## cubic TiRh3 (Pm-3m), biaxially strained by +1.2% in the (110) plane
r2SCAN results
density: 10.41 g/cm³
mean distance to the nearest neighbour: 2.685 Å
shortest distance from Ti to its first shell of neighbours: 2.685 Å
longest distance from Ti to its first shell of neighbours: 2.737 Å
strain normal to the (110) plane: -0.732 %
measured: unstrained TiRh3 (Pm-3m): density 10.51 g/cm³

## tetragonal Sb2PBi (I-42d)
r2SCAN results
density: 7.552 g/cm³
mean distance to the nearest neighbour: 2.914 Å
lattice constant a: 8.267 Å
lattice constant c: 6.222 Å
mean distance from the Sb site to its 4 nearest neighbours: 3.002 Å

## monoclinic Mn2Hg3Se2Te3 (C2/m)
r2SCAN results
density: 7.983 g/cm³
mean distance to the nearest neighbour: 2.638 Å
lattice constant a: 17.35 Å
lattice constant b: 3.643 Å
lattice constant c: 9.148 Å
β of the conventional cell: 115.7 °

## trigonal TiSTe (P3m1)
r2SCAN+D3(BJ) results
density: 4.919 g/cm³
mean distance to the nearest neighbour: 2.529 Å
lattice constant a: 3.582 Å
mean distance from the Ti site to its 3 nearest neighbours: 2.400 Å

## monoclinic La5ScSb6 (C2/m)
r2SCAN results
density: 6.041 g/cm³
mean distance to the nearest neighbour: 3.154 Å
lattice constant a: 7.911 Å
lattice constant b: 13.70 Å
lattice constant c: 7.913 Å
β of the conventional cell: 109.6 °

## Sr2Rh2Fe (Immm)
PBEsol results
remark: not the ground state
density: 6.768 g/cm³
mean distance to the nearest neighbour: 2.724 Å
lattice constant a: 4.034 Å
lattice constant b: 5.631 Å
lattice constant c: 9.436 Å
mean distance from the Fe site to its 4 nearest neighbours: 2.472 Å

## rhombohedral NaUSe4 (R-3m)
PBEsol results
density: 6.409 g/cm³
mean distance to the nearest neighbour: 2.763 Å
lattice constant a: 4.903 Å
lattice constant c: 21.54 Å
mean distance from the Se site to its first shell of neighbours: 2.893 Å

## tetragonal TiCrMn2Rh12 (I4/mmm)
r2SCAN results
density: 10.86 g/cm³
mean distance to the nearest neighbour: 2.680 Å
lattice constant a: 7.620 Å
lattice constant c: 7.606 Å
mean distance from the Ti site to its 12 nearest neighbours: 2.694 Å